Simulation summary

pyrochlore Lu2O7Ti2 / r²SCAN / energy of the self-trapped electron level below the conduction band edge 1.58 eV / self-trapping energy of the electron polaron 0.51 eV / depth of the self-trapped electron level on Ti 1.58 eV
Al2GeO5 [Pnnm] / r²SCAN / energy of the self-trapped electron level below the conduction band edge 2.83 eV / self-trapping energy of the electron polaron 0.47 eV / small electron polaron binding energy on a metal or metalloid site 0.47 eV
pyrochlore Ca2O7Ta2 / r²SCAN / energy of the self-trapped electron level below the conduction band edge 0.86 eV / self-trapping energy of the electron polaron 0.23 eV / depth of the self-trapped electron level on Ta 0.86 eV
c-HfO2 / r²SCAN / energy of the self-trapped electron level below the conduction band edge 0.87 eV / self-trapping energy of the electron polaron 0.14 eV / small electron polaron binding energy on a metal or metalloid site 0.14 eV